Computed values

Compound & Symmetry & Case & Functional & Remark & Result \\
\hline
SiC & F-43m & Al on Si's site at the perfect screw dislocation, Burgers vector 1/2⟨110⟩, line along ⟨110⟩, core structure: glide set, reconstructed with a double period, one defect per 12.3 Å of line & r²SCAN & this method missed its lab check in Si & binding energy to the dislocation (positive if they attract, Fermi level 0.28 eV above the valence band) 1.03 eV; binding energy to the dislocation (positive if they attract, Fermi level 1.72 eV above the valence band) 0.55 eV \\
V_O near the interfaces of a Hf$_{0.5}$Zr$_{0.5}$O$_{2}$/SiO$_{2}$ bilayer on Si(001) & - & 0.9 Å into the amorphous SiO2 from interface 2, the first interface of SiO2 with Hf0.5Zr0.5O2, at a site bonded to 1 Si + 1 Zr & HSE & one site in one model; one charge is only metastable; includes a wider rearrangement of the stack; this method missed its lab check; includes rebonding & mass-weighted displacement ΔQ between the charge states (+2/+1) 19.6 amu^½ Å \\
amorphous In-Ga oxide (In:Ga = 2:1) & - & Ga atom (bonded to 4 O; to 5 O without the defect; 3.93 Å from the defect) at an O vacancy (charge +2; the missing O was bonded to 2 In and 1 Ga; nearest metals Ga at 1.9 Å, In at 2.5 Å, In at 2.8 Å, In at 3.2 Å and In at 3.6 Å) & LAK on r2SCAN geometries & such values missed their lab check; a learned potential made the glass; includes a lasting rearrangement of the glass & quadrupole coupling C_Q of ⁷¹Ga -14.0 MHz \\
all-amorphous Hf$_{0.5}$Zr$_{0.5}$O$_{2}$-on-SiO$_{2}$ stack & - & O atom (bonded to 3 Hf at 2.00 to 2.21 Å; 3.5 Å from the defect's centre; 4.4 Å into the amorphous Hf0.5Zr0.5O2 from the interface) at interstitial H (charge -1; 3.0 Å into the amorphous Hf0.5Zr0.5O2 from the interface) in a stack & PBEsol ΔSCF on HSE06 geometries & atoms' shifts narrowly missed their lab check; one small model of the interface & core-level O 1s binding-energy shift (relative to the same atom without the defect) -0.10 eV; initial-state part of the O 1s shift (relative to the same atom without the defect) -0.11 eV; final-state (screening) part of the O 1s shift (relative to the same atom without the defect) 0.01 eV \\
SiO2 on Si0.5Ge0.5(001) strained to Si & - & O atom (bonded to 2 Si at 1.64 to 1.65 Å with an angle of 134°; 2.5 Å from the defect's centre; 2.1 Å into the amorphous SiO2 from the interface) at an O vacancy (charge 0; 0.7 Å into the amorphous SiO2 from the interface) in a stack & r2SCAN ΔSCF on HSE06 geometries & atoms' shifts narrowly missed their lab check; one small model of the interface; the alloy is an ordered stand-in & core-level O 1s binding-energy shift (relative to the mean line inside the amorphous SiO2 without the defect) -0.55 eV \\
an N vacancy near the interface of HfO2 on GaN(0001) & - & 0.9 Å into the GaN from interface 2, the N face, (000-1), of GaN against HfO2, at a site bonded to 3 Ga + 1 Hf & HSE & one site in one model; the defect moves or rebonds away from this site; includes a wider rearrangement of the stack; this method missed its lab check & transition level above valence band of GaN (+3/-1) 2.89 eV; transition level below conduction band of GaN (+3/-1) 0.32 eV; transition level above valence band of amorphous HfO2 (+3/-1) 3.57 eV; transition level below conduction band of amorphous HfO2 (+3/-1) 1.98 eV \\
tantalum monocarbide & Fm-3m, No. 225 & unsupported (111) film with a thickness of 1.93 nm, made, 15 atomic layers, both faces Ta-terminated, 300 K, current along [10-1], by projection on atomic spheres & r²SCAN & - & share of the ballistic conductance (layer 7 from the top, Ta) 11.9 %; share of the ballistic conductance (layer 8 from the top, C) 3.5 % \\
Ca and Sn co-doped wurtzite GaN (4.17% and 4.17% of cation sites, respectively) & - & stress-free, one quasi-random Ga44Ca2Sn2N48 cell, uniform polarization reversal through the layered hexagonal structure & r2SCAN+rVV10 & - & volume per cation site (at the transition state) 22.80 Å³; c/a ratio (at the transition state) 1.405; calculated band gap (at the transition state) 1.62 eV \\
fourth intermediate in the aqueous cleavage of the Ti-O bond of TiF3-OSi(OH)3 (a cluster model of a silicate of Ti) by H2O2 (keeping its O-O bond) & - & 3 further explicit waters, etchant at 1 mol/L, a path on which the metal first binds the new group; at this point: with the bond whole and a new group other than water on the metal & ωB97M-V/SMD//B3LYP-D4 & - & Ti-O Wiberg bond order (bond to the leaving group) 0.16; intrinsic atomic orbital charge on the central Ti 1.52 e; intrinsic atomic orbital charge on the leaving O -0.86 e \\
alpha-Al2O3 & R-3c & Zn on Al's site next to interstitial Cu, charge +1, spin 1/2, about C1 symmetry, nucleus: Zn with 6 O at 1.93 to 2.13 Å and 1 Cu at 2.18 Å, part of the defect, 2.18 Å from the atom with the most spin & PBEsol on HSE06 geometries & - & quadrupole coupling eQVzz/h of ⁶⁷Zn -4.34 MHz; net spin on the atom (in its Voronoi cell) 0.000 electrons \\
elementary step *TiF$_{4}$ + *Si → *TiF$_{3}$ + *SiF on the Si–Ti-terminated (0001) surface of Ti$_{5}$Si$_{3}$ & - & - & rev-vdW-DF2 & this method puts whole depositions too far uphill; the program warned about an electronic state & reaction energy (each species adsorbed separately) 0.00 eV \\
CF2CCHC(CF2)O adsorbed on Al/Cu-terminated θ-CuAl2(101) & - & - & optB88-vdW//rev-vdW-DF2 & the same calculation in rev-vdW-DF2 missed its lab check & formation energy (against H2O(g), CH4(g), HF(g) and H2(g)) 7.98 eV \\
bare Si0.5Ge0.5(100), with buckled dimers (p(2×2)) & - & surface Si atom (bonded to Si and 2 Ge, and to F of the adsorbate; 0.4 Å below the adsorbate-free surface's top heavy atom) beside reacted SF6 (split into F3S (on Ge), F (on Ge) and 2 × F (on Si)), coverage 0.82 per nm² & r2SCAN+rVV10 & one random arrangement of the alloy; other products may be lower & bond length Si-Si 2.36 Å; shortest bond length Si-Ge 2.39 Å; longest bond length Si-Ge 2.46 Å; bond length Si-F (to the adsorbate) 1.60 Å \\
clean W(110) surface & - & surface W atom (bonded to 10 W, and to Si and I of the adsorbate; 0.1 Å above the adsorbate-free surface's top heavy atom; one of 2 alike) beside reacted SiI4 (split into Si (on W) and 4 × I (on W)), coverage 0.88 per nm² & RPBE ΔSCF on r2SCAN+rVV10 geometries & its lab check passed, but had no case like this; other products may be lower & core-level W 4f7/2 binding energy (from the Fermi level, calibrated to one measured line) 31.21 eV; core-level W 4f7/2 binding-energy shift (relative to the substrate's own line) -0.18 eV \\
cuprite (copper(I) oxide) & - & Ti incorporated on the Cu sublattice & r2SCAN with HSE06 band edges & spin-orbit coupling matters here, and is left out; less sure for a partly filled d or f shell; this method missed its lab check & transition level above valence band (+1/0) 1.16 eV; transition level below conduction band (+1/0) 0.87 eV \\
reaction Rh(MeCp)(chd)* → Rh(chd)* + (MeCp)* on Rh(211) precovered with 7.3 CO per nm² & - & 1.78 nm² cell, chd: 1,3-cyclohexadiene & harmonic transition-state theory on rev-vdW-DF2 & this method missed its lab check on clean surfaces' barriers; may be too fast, as any rise to the separated fragments isn't counted & log10 of the forward rate constant in s⁻¹ (200 °C) 5.9; log10 of the forward rate constant in s⁻¹ (300 °C) 7.0; log10 of the forward rate constant in s⁻¹ (400 °C) 7.8; log10 of the reaction probability per collision from the gas (300 °C, if the layer doesn't block it) 0.0 \\
hydroxylated (101) face of α-cristobalite SiO$_{2}$ with 4.9 OH nm⁻² present as single silanols & - & band of the torsion of OH bonded to Si (mixed with the Si-O stretch of OH bonded to Hf and Si; one mode per cell) at the reacting site after the step O-HfCl2(OH)* + H2O → O-HfCl(OH)2* + HCl (earlier: HfCl4 binds at O-H and loses Cl as HCl, then H2O replaces the grafted group's Cl with OH, releasing HCl), 1.6 nm² cell & r2SCAN+rVV10 & such values missed their lab check in r2SCAN+rVV10; the product may have lower forms & harmonic wavenumber 859 cm-1 \\
HZO & Pc, No. 7 & Pt incorporated on the Hf sublattice, polar orthorhombic phase, Hf and Zr in alternate (001) planes, charge -1, spin 1/2, about C1 symmetry, nucleus: O with 2 Zr at 1.99 to 2.09 Å and 1 Pt at 2.20 Å, 2.2 Å from the atom with the most spin & DD-PBE0 on HSE06 geometries & - & isotropic ¹⁷O hyperfine coupling a -93.7 MHz; axial ¹⁷O hyperfine coupling b (A∥ = a + 2b) -32.4 MHz; quadrupole coupling eQVzz/h of ¹⁷O -4.13 MHz; net spin on the atom (in its Voronoi cell) 0.197 electrons \\
carbon & Fd-3m, No. 227 & O_C at the 60° perfect dislocation, Burgers vector 1/2⟨110⟩, line along ⟨110⟩, glide plane (111), core structure: glide set, with a 5/7 ring and its core atoms paired along the line, one defect per 10.1 Å of line & r²SCAN & this method missed its lab check in Si & binding energy to the dislocation (positive if they attract, charge 0) 4.56 eV; binding energy to the dislocation (positive if they attract, charge +1) 4.05 eV; binding energy to the dislocation (positive if they attract, charge -1) 5.33 eV \\
gallium(III) nitride & - & complex of a F interstitial defect and Ca incorporated on the Ga sublattice, charge -2, Cs symmetry, local vibrational mode: the highest of 8 found about its light atoms, mostly of atoms other than the defect's F & RPBE at r2SCAN's lattice & further local modes may be missing & harmonic wavenumber 807 cm-1 \\
water-induced rupture of the Ge–Ge bond in the model germanium cluster Ge(OH)$_{3}$-GeH$_{3}$ with the aid of NH$_{3}$ in aqueous medium & - & 3 further explicit waters, etchant at 1 mol/L, associative path & LC-ωPBE-D3(BJ)/SMD//B3LYP-D4 & this method missed its lab check & Gibbs energy of the reactant complex relative to the separated reactants (25 °C) 22.8 kJ/mol; Gibbs energy of the first transition state relative to the separated reactants (Ge-O forms and H transfer, 25 °C) 47.6 kJ/mol; Gibbs energy of the first intermediate relative to the separated reactants (adduct, 25 °C) 40.7 kJ/mol; Gibbs energy of the second transition state relative to the separated reactants (Ge-Ge breaks, 25 °C) 115.3 kJ/mol; Gibbs energy of the second intermediate relative to the separated reactants (with the bond broken and a new group on the center, 25 °C) 111.4 kJ/mol; Gibbs energy of the third transition state relative to the separated reactants (H transfer, 25 °C) 116.7 kJ/mol \\
[Ce(C$_{3}$H$_{2}$O$_{4}$)$_{2}$(H$_{2}$O)$_{4}$] in water & - & square antiprismatic, singlet, ligand bound by 4 carboxyl O; ligand, in any protonation state: malonate & B3LYP-D4/C-PCM with no outer waters & - & highest harmonic wavenumber 3835 cm-1 \\
the aqueous cleavage of the Si-O bond of SiF3-OSi(OH)3 (a cluster model of SiO2) by HF & - & 2 further explicit waters, etchant at 1 mol/L, associative path & r2SCAN-D4/SMD//B3LYP-D4 & this method missed its lab check; the change with temperature is unreliable & log10 of the Eyring rate per bond in s⁻¹ (80 °C, 1 mol/L of etchant) 6.5 \\
polar orthorhombic (Pca21) Hf0.5Zr0.5O2 with Ca on 3.12% of the cation sites, compensating vacancies on 1.56% of the O sites and uncompensated vacancies on 1.56% of the O sites & - & stress-free, one quasi-random Zr16Hf15CaO62 cell & r2SCAN+rVV10 & not checked against measurements & mean static permittivity (at fixed strain) 23.6; mean optical permittivity 5.02; static permittivity along the long axis a (at fixed strain) 20.7; static permittivity along b (at fixed strain) 25.0; static permittivity along the polar axis c (at fixed strain) 25.1 \\
amorphous indium zinc oxide with an atomic In:Zn ratio of 1:1 & - & O atom (bonded to 2 In and 2 Zn; 3.00 Å from the defect) at an O vacancy with one H 3.6 Å away (charge -1; as H on metal; the missing O was bonded to 1 In and 3 Zn; the metals nearest to the vacant site are In at 2.0 Å, Zn at 2.1 Å, In at 2.4 Å, In at 2.6 Å and Zn at 3.1 Å) & LAK on r2SCAN geometries & such values missed their lab check; a learned potential made the glass; it may ionize in a larger cell; metals trap two of the electrons, and in HSE06 such forms are almost never as stable as charge +1 & quadrupole coupling C_Q of ¹⁷O 1.37 MHz \\
clean (100) surface of TiN & - & C atom (bonded to 3 H and N; one of 8 alike) of intact adsorbed Sn(NMe2)4, coverage 0.86 per nm² & r2SCAN+rVV10 & at best metastable, as a reacted form is lower & shortest bond length C-H 1.10 Å; longest bond length C-H 1.11 Å; bond length C-N 1.44 Å; height above the adsorbate-free surface's top heavy atom 2.8 Å \\
amorphous Ga-Zn oxide (Ga:Zn = 1:1) & - & O atom (neighbours Ga at 1.81 Å (which has 4 O), Ga at 1.82 Å (4 O), Zn at 2.03 Å (5 O)), defect-free, quenched sample 5, 1 eV broadening, energy scale calibrated to ZnO's measured peak & r2SCAN with a full core hole & such values missed their lab check; a learned potential made the glass & onset of the O K-edge absorption (where the cross-section reaches 0.25 Mb) 532.78 eV; centroid of the O K-edge absorption (over 528 to 548 eV) 538.98 eV; peak energy of the O K-edge absorption (the only peak) 536.5 eV \\
amorphous indium zinc oxide with an atomic In:Zn ratio of 5:1 & - & In atom (bonded to 6 O; 3.88 Å from the defect) at interstitial H (charge +1; as a hydroxyl; nearest metals Zn at 2.4 Å, In at 2.7 Å, In at 2.8 Å, In at 3.0 Å and In at 3.5 Å) & HSE06 on r2SCAN geometries & such values missed their lab check, which had only other elements; a learned potential made the glass & quadrupole coupling C_Q of ¹¹⁵In 125 MHz \\
initially bare Nb(110), after adsorbing 26.1 F per nm² & - & 0.92 nm² cell & RPBE//r2SCAN+rVV10 & a rebuilt layer, which a real surface needn't reach; r2SCAN+rVV10 missed its lab check on level shifts & work function 5.18 eV; change in work function from the unmodified surface 0.80 eV \\
SiH$_{3}$N(CH$_{3}$)$_{2}$* dissociation to SiH$_{2}$N(CH$_{3}$)$_{2}$* and H* on the Co/Si-terminated CoSi(100) surface at a preadsorbed CH$_{2}$CHCH$_{2}$ coverage of 3.4 nm⁻² & - & 1.17 nm² cell & harmonic transition-state theory on r2SCAN+rVV10//rev-vdW-DF2 & the same calculation in rev-vdW-DF2 missed its lab check on clean surfaces' barriers; the barrier may be too high, as the path starts above the reactants' lowest state; the layer rearranges into a higher form than its reference, and a lower one may exist; the slab's lower magnetic state isn't used; may be too fast, as any rise to the separated fragments isn't counted & log10 of the reaction probability per collision from the gas (300 °C, if the layer doesn't block it) -0.2 \\
pristine (010) surface of β-Ga$_{2}$O$_{3}$ & - & ordered monolayer of the alcohol C12H26O (R-OH → RO* + H*, R = dodecyl, H* on a surface anion) & BEEF-vdW on rev-vdW-DF2 geometries & not checked against measurements; the uncoated surface has a lower, rebuilt form; a small difference, which magnifies errors & reaction energy per added molecule (on going from 2.91 to 4.37 per nm², negative if favourable) -1.7 eV \\
isolated W adatom on a 1T-PtS$_{2}$ monolayer & - & - & r2SCAN+rVV10 & this method missed its lab check on metal adatoms; the adatom is metastable, as it's lower once it enters or rearranges the surface; the program warned about an electronic state & adsorption energy from the free atom (negative if bound) -3.835 eV \\